Q: What does DFT (r2SCAN) give for YCu6Al6 (space group Immm)?
A: The G-modulus is 85.4 GPa, the Young's modulus E is 208 GPa, the Poisson's ratio is 0.22, the density is 5.66 g/cm3, the modulus of hydrostatic compression is 124 GPa and the universal anisotropy is 0.14.

Q: What does r²SCAN+rVV10 give for monoclinic CrPSe₄ (space group C2/m)?
A: The ⟨q_Bader⟩(Cr) is 1.24 e, the ⟨q_Bader⟩(P) is 0.51 e and the ⟨q_Bader⟩(Se) is -0.44 e.

Task: estimate the r²SCAN with spin–orbit coupling result for tetragonal Cs₂PbIBrCl₂ (space group I4mm).
Answer: E_g (r2SCAN+SOC) 1.94 eV

Q: What does r²SCAN+U+rVV10 give for K2AgCuBr5 (space group Cmc21)?
A: The shortest Cu–Br distance is 2.39 Å, the shortest Ag–Br distance is 2.74 Å and the shortest K–Br distance is 3.17 Å.

Q: What does DFT (r2SCAN) give for tetragonal Lu₃NiRh₂ (space group P4/mmm)?
A: The V/N is 18.2 A^3/atom.

Task: estimate the DFT (r2SCAN) result for tetragonal NiRhAl₂ (space group P4/mmm) (remark: metallic, and in good metals electrons carry most of the heat).
Answer: Wiedemann–Franz estimate of κ_e at room temperature 80 W m⁻¹ K⁻¹, B/G ratio 2.16, v_l 6.63 km/s, transverse speed of sound 3.55 km/s, average elastic wave velocity v_m 3.97 km/s, θ_Debye 509 K and κ_min 1.4 W m⁻¹ K⁻¹

Task: estimate the DFT (r2SCAN) result for orthorhombic LaRhPd (space group Imma).
Answer: CIE L* 79, CIELAB a* (+ red, − green) 4, b* value 2 and colour coordinate C* (CIELAB) 4

Task: estimate the DFT (r2SCAN) result for Sr4Au3Zn (space group Pmm2).
Answer: heat of formation -0.67 eV/atom

Task: estimate the DFT (r2SCAN) result for SrTcMnP2 (space group I-4m2).
Answer: ħω_p (intraband, unscreened) 3.35 eV, smallest eigenvalue of the unscreened plasma frequency tensor 1.94 eV, lowest bulk plasmon energy 17.16 eV, opaque-surface solar absorptance α_sol 53 %, luminous transmittance of a 10 nm thick film 31 % and width of the hyperbolic frequency range 0.00 eV

Task: estimate the r²SCAN+U+rVV10 shifted to the HSE06 gap result for triclinic FeSb₂O₃Br₂ (space group P-1).
Answer: long-wavelength refractive index 2.19, high-frequency relative permittivity 4.81, real refractive index (589 nm) 2.31, birefringence in the long-wavelength limit 0.234, Δn(589 nm) 0.309 and V_d 13

Task: estimate the r²SCAN+U result for monoclinic KPuGeO₅ (space group C2/c).
Answer: V/N 15.5 A^3/atom

Q: What does DFT (r2SCAN) give for hexagonal Er₃Co₁₁B₄ (space group P6/mmm)?
A: The shortest Co–B distance is 2.03 Å, the minimum Co–Co interatomic distance is 2.41 Å and the shortest Er–Co distance is 2.86 Å.

Q: What does DFT (r2SCAN) give for TiNi (space group Pnma)?
A: The R(450 nm) is 52 %, the R(550 nm) is 53 %, the R(633 nm) is 53 % and the R(650 nm) is 54 %.

Task: estimate the DFT (r2SCAN) result for tetragonal SrMg₂RuGa (space group P4/mmm).
Answer: 4d-projected electron count per Ru site in the occupied bands 8.1, occupied Ru 4d band centre relative to E_F -1.80 eV, 4s-projected electron count per Ga site in the occupied bands 1.5, occupied Ga 4s band centre relative to E_F -5.91 eV, 4p-projected electron count per Ga site in the occupied bands 2.8 and occupied Ga 4p band centre relative to E_F -1.96 eV

Task: estimate the hybrid DFT (HSE06) result for orthorhombic AuP₃ (space group Pmmn).
Answer: computed E_g^SOC 0.00 eV

Task: estimate the DFT (r2SCAN) result for La11Ru3C18 (space group R-3).
Answer: electric field gradient V_zz at Ru 14.7 ×10²¹ V/m², η_Q(Ru) 0.26, magnitude of C_Q(Ru) 163 MHz and highest NQR transition frequency for Ru 48.3 MHz

Q: What does r²SCAN+rVV10 shifted to the HSE06 gap give for K2ErBiTe4 (space group P2/m)?
A: The long-wavelength refractive index is 2.88, the high-frequency relative permittivity is 8.28, the real refractive index (589 nm) is 3.45, the birefringence in the long-wavelength limit is 0.309, the Δn(589 nm) is 0.692 and the direct absorption onset at α = 1 μm⁻¹ is 2.28 eV.

Q: What does hybrid DFT (HSE06) give for Na3FeB4O9 (space group P21/m)?
A: The computed min. direct gap is 4.53 eV.

Q: What does DFT (r2SCAN) give for cubic Ti₆IrZn (space group Pm-3)?
A: The magnetization M is 0.46 Bohr magnetons per atom.

Q: What does DFT (r2SCAN) give for tetragonal Zn₂AsCl (space group I-42d)?
A: The ⟨q_Bader⟩(Zn) is 0.73 e, the ⟨q_Bader⟩(As) is -0.78 e and the ⟨q_Bader⟩(Cl) is -0.68 e.

Task: estimate the r²SCAN+U result for tetragonal Mg₁₄NiCoO₁₆ (space group P4/mmm).
Answer: energy separation to the next valence band of the same spin 0.00 eV

Q: What does r²SCAN with spin–orbit coupling give for rhombohedral Ba₂NAt (space group R-3m)?
A: The valence-band spin splitting Δ_v is 0.00 meV, the valence-band spin-splitting constant is 0.00 eV Å, the spin splitting Δ_CB is 0.00 meV and the spin-splitting coefficient α for conduction electrons is 0.00 eV Å.

Task: estimate the DFT (r2SCAN) result for hexagonal Gd₃MgAlS₇ (space group P6₃).
Answer: electron effective mass for density of states calculations 19 mₑ, effective density of states at the conduction band edge at room temperature 2e+21 per cm³, gap to the next-higher conduction band in the same spin channel 0.00 eV, effective mass of holes 1.1 mₑ, valence band DOS mass 1.6 mₑ and 300 K effective density of valence-band states N_V 5.1e+19 per cm³

Task: estimate the DFT (r2SCAN) result for monoclinic CoHC₅O₄ (space group C2/m).
Answer: average QTAIM atomic volume of Co 9.4 Å³, average QTAIM atomic volume of H 5.8 Å³, average QTAIM atomic volume of C 7.7 Å³ and average QTAIM atomic volume of O 13.5 Å³

Q: What does DFT (r2SCAN) give for K2PtTe3O12 (space group R-3m)?
A: The electron effective mass in the ab plane is 0.55 mₑ and the effective mass of electrons along the crystallographic c axis is 0.70 mₑ.

Q: What does DFT (r2SCAN) give for tetragonal GdPdAuSi₂ (space group I-4m2)?
A: The resistivity–mean free path product along the worst axis is 19.6 ×10⁻¹⁶ Ω m².

Task: estimate the DFT (r2SCAN) result for Li2SiSe3 (space group Cmc21).
Answer: effective mass of electrons along the crystallographic c axis 0.50 mₑ, effective mass of electrons along the crystallographic a axis 0.67 mₑ and electron effective mass along b 0.91 mₑ

Task: estimate the hybrid DFT (HSE06) result for trigonal CsTlRuBr₆ (space group P312).
Answer: computed min. direct gap 1.42 eV, computed E_g^SOC 1.21 eV and computed spin-orbit-corrected direct band-gap energy 1.28 eV

Task: estimate the r²SCAN+rVV10 result for monoclinic Na₂Cd₃Cl₈ (space group C2/m).
Answer: electron effective mass 0.43 mₑ

Q: What does hybrid DFT (HSE06) give for orthorhombic PuRhBi (space group Pnma)?
A: The computed bandgap energy is 0.00 eV.

Task: estimate the r²SCAN+U+rVV10 result for monoclinic CsFe₂AuBr₈ (space group C2/m).
Answer: energy separation to the next valence band of the same spin 0.14 eV

Q: What does r²SCAN+rVV10 give for monoclinic C₁₈H₁₄N₂ (space group Pc)?
A: The 2p-projected electron count per C site in the occupied bands is 2.8, the centroid of the occupied C 2p PDOS (E_VBM = 0) is -4.74 eV, the 1s-projected electron count per H site in the occupied bands is 0.7, the centroid of the occupied H 1s PDOS (E_VBM = 0) is -5.82 eV, the 2p-projected electron count per N site in the occupied bands is 3.7 and the centroid of the occupied N 2p PDOS (E_VBM = 0) is -4.89 eV.